Simulation summary

At the AM05 level, Mn3WV8 in P-4m2 shows a density of states within about 0.4 eV of the Fermi energy of 1.031 states/eV per atom, a spin polarisation of the electronic states near the Fermi level of 20.41 % and a largest on-site spin moment of 2.429 μ_B.

At the rVV10 level, Sn<sub>4</sub>S<sub>6</sub>TeSe in Pm, No. 6 shows a density of states within about 0.4 eV of the Fermi energy of 0.150 states/eV per atom, a G<sub>VRH</sub> of 16.01 GPa, a VRH-averaged elastic modulus E of 41.36 GPa, a largest normal-mode wavenumber at the simulation cell's Brillouin-zone center of 303.2 1/cm, a mixing enthalpy with respect to Pmn21 Sn<sub>2</sub>S<sub>3</sub>Se and Pmn21 Sn<sub>2</sub>S<sub>3</sub>Te of 0.964 meV/atom and a VRH Poisson's ratio of 0.291.